First-principles data

| Compound | Space group | System | Method | Remark | Result |
|---|---|---|---|---|---|
| (010)-oriented ZrTi₃Nb₃ surface | P2₁/m, #11 | 11.8 Å film | r2SCAN | - | surface energy 2.0 J/m2 |
| Li6UO6 | R-3m | (10-11) surface, 15.5 Å film | rVV10+SOC | doubtful: it includes the strain energy of another functional's geometry | surface energy 0.6 J/m2 |
| (110)-oriented Pb₂CdSeTe₂ surface | C2/m, #12 | 12.5 Å film | LDA | - | electron affinity 4.1 eV |
| NaCu₃V₄O₁₂ | Im3̄, #204 | - | SG4 | - | density of states within about 0.4 eV of the Fermi level 0.365 states/eV per atom |
| Cd₂ZnHg₅S₂Te₆ | Cm, #8 | - | TPSSh | doubtful: it includes the strain energy of another functional's geometry | energy of mixing from CdHg3STe3 and CdZn3STe3 in the Pmm2 structure 2.091 meV/atom |
| Ga₈TeSe₅S₂ | P1, #1 | Cd_Ga (site 6 of 8), 1 in 16 | HSE12s | - | computed widest gap near the Fermi level 0.920 eV; computed gap between filled and empty levels 0.000 eV |
| (001)-oriented LuTaO₄ surface | C2/m, #12 | 13.4 Å film | r2SCAN | - | electron affinity 3.8 eV |
| Ga₂NP | Cm, #8 | neutral Liᵢ, 24-atom cell, from the pure elements | WC | doubtful: it includes the strain energy of another functional's geometry | formation energy 0.3 eV |
| InGaS₂ | C2/c, #15 | - | r2SCAN | - | hole mass (harmonic mean over directions) 0.634 m_e |
| Cu₃CoSe₄ | P4̄3m, #215 | - | WC | - | density of states within about 0.4 eV of the Fermi level 0.795 states/eV per atom; spin polarisation near the Fermi level -2.30 %; largest spin moment on one atom 1.273 μB; magnetocrystalline anisotropy (positive for an easy axis) 0.000 meV/atom; magnetocrystalline anisotropy per volume (positive for an easy axis) 0.000 MJ/m³; orbital moment of the most magnetic element 0.114 μB |
| HfSSe | Cm | - | vdW-DF3-opt2 | - | formation energy -1.6 eV/atom |
| Ti₂TaMo₃ | - | thin (110)-oriented layer, about 9 Å thick, with W for the outermost Ti | vdW-DF2 | - | density of states within about 0.2 eV of the Fermi level 0.882 states/eV per atom |
| GeSiN₂O | Pmm2, #25 | S_N (next to 1 Ge and 2 Si), 1 in 16 | PBEsol | - | computed gap between filled and empty levels 0.598 eV |
| Mo₂C | - | thin (112̄0)-oriented layer, about 10 Å thick | r2SCAN | - | work function 4.0 eV |
| Cd2Zn3S2Se3 | Imm2 | - | Stillinger-Weber (force field) | - | lowest optical phonon at the zone centre (negative if imaginary) 50.64 cm⁻¹ |
| Sn3Si5 | P-4m2 | - | PBEsol | - | computed gap between filled and empty levels 0.087 eV |
| ZnInGa | - | thin (001)-oriented layer, about 12 Å thick (on the ordered crystal's own axes), with Cd for the outermost Ga | r2SCAN | doubtful | density of states within about 0.2 eV of the Fermi level 0.404 states/eV per atom |
| YSc₂N₃ | P4/nmm, #129 | - | PBEsol | - | formation energy -2.0 eV/atom |
| (100)-oriented U₃O₈ surface | Cmmm, #65 | 10.4 Å film | PBEsol+U | doubtful: it includes the strain energy of another functional's geometry | surface energy 0.4 J/m2 |
| A15 V3Pd | Pm-3n | Ag substituting for V, 1 in 24 | BEEF-vdW | doubtful: it includes the strain energy of another functional's geometry | substitution energy 1.1 eV |
| MgLaAg₂ | P6₃/mmc, #194 | Au_Ag, 1 in 16 | mBEEF | doubtful: it includes the strain energy of another functional's geometry | substitution energy -1.1 eV |
| LiRaFeF₆ | P312, #149 | neutral Vac_F, 27-atom cell | DSH | doubtful | computed widest gap near the Fermi level 5.238 eV |
| TiSn₄S₅Se₅ | P3m1, #156 | P_Se (site 3 of 5), 1 in 15 | r²SCAN+D3(BJ) | - | substitution energy 2.1 eV |
| Zr₂Ni₂Li | P4/mbm, #127 | - | PBEsol | - | density of states within about 0.4 eV of the Fermi level 0.804 states/eV per atom |
| Pb2SeTe | Pm | Sb substituting for Te (site 2 of 3), 1 in 6 | r²SCAN+rVV10 | doubtful | substitution energy 1.3 eV |
| SrCo₅P₂ | Immm, #71 | - | PBEsol | - | transverse speed of sound in a polycrystal 3.563 km/s; elastic Debye temperature 505.4 K |
| HfSnSe₂Te₂ | P3m1, #156 | Cl_Te (next to 3 Sn), 1 in 8 | rev-vdW-DF2 | - | substitution energy -1.6 eV |
| Fr₂RbScF₆ | Fm3̄m, #225 | Zr_Sc, 1 in 4 | r2SCAN | - | net spin moment of the cell 0.913 μB; largest spin moment on one atom 0.625 μB |
| CaPd₂SiP | I4mm, #107 | neutral Vac_Si, 25-atom cell, from the pure elements | SevenNet-l3i5 (machine-learned potential) | - | formation energy 1.4 eV |
| C15 TiCo2 | Fd-3m | Na substituting for Ti, 1 in 8 | PBEsol | - | density of states within about 0.4 eV of the Fermi level 1.351 states/eV per atom |
| B2 CoGa | Pm-3m | - | PBEsol | - | density of states within about 0.4 eV of the Fermi level 0.625 states/eV per atom |
| (110)-oriented AuAgIn surface | I4mm, #107 | 7.6 Å film | HSE06 | doubtful: it includes the strain energy of another functional's geometry | surface energy 0.5 J/m2 |